DFT results

* Ta<sub>12</sub>Cr (R-3m): HSE06 calculated band-gap energy 0.00 eV
* Hf<sub>3</sub>TiTe<sub>8</sub> (R-3m): HSE06+D3(BJ) calculated band-gap energy 0.00 eV
* DyCo2Si2 (I4/mmm): HSE06 calculated band-gap energy 0.00 eV
* CaZnSiGeN<sub>4</sub> (I-4): PBE0 calculated band-gap energy 4.36 eV
* Hf<sub>2</sub>Zr<sub>3</sub>Ti<sub>5</sub>Zn<sub>10</sub> (I4mm): HSE06 calculated band-gap energy 0.00 eV
* Hf<sub>2</sub>ZrSnSeS<sub>7</sub> (P1): HSE06 calculated band-gap energy 0.65 eV
* MgZnSe<sub>2</sub> (Cm): PBEsol calculated band-gap energy 1.80 eV
* TaWO<sub>4</sub>, (100)-oriented film, ~8 Å thick ({001} of the parent tetragonal lattice), outermost Ta replaced by Ru: PBEsol calculated band-gap energy 0.00 eV
* Pb3PdO4 (I4/mmm): HSE06 (remark: doubtful) calculated band-gap energy 0.40 eV
* Nb<sub>2</sub>Pd (Fmmm), (1 0 0) surface, 5.4 Å thick film: r2SCAN calculated band-gap energy 0.00 eV
* VW (P4/nmm): HSE06 calculated band-gap energy 0.00 eV
* Ta<sub>2</sub>Cr<sub>2</sub>O<sub>11</sub> (R-3m): r2SCAN+rVV10 calculated band-gap energy 2.20 eV